DFT results

At the HSE06 on r2SCAN geometries level, a Zn atom (neighbours O at 1.90, 1.94, 2.10 and 2.17 Å; nearest metal Zn at 2.65 Å; 2.21 Å from the defect) at an O vacancy (charge +1; the missing O was bonded to 1 In, 1 Ga and 2 Zn; nearest metals Ga at 1.9 Å, Zn at 2.2 Å, Zn at 2.3 Å, In at 2.5 Å and Zn at 3.3 Å) in non-crystalline InGaZnO4 (remark: not checked against measurements; a learned potential made the glass; it may ionize in a larger cell; the isotropic part lacks core polarization; this form is never the stable one in HSE06) shows an isotropic ⁶⁷Zn hyperfine coupling of 20.0 MHz, a principal ⁶⁷Zn hyperfine value (smallest in size) of 17.2 MHz, a principal ⁶⁷Zn hyperfine value (middle in size) of 20.0 MHz and a principal ⁶⁷Zn hyperfine value (largest in size) of 22.8 MHz.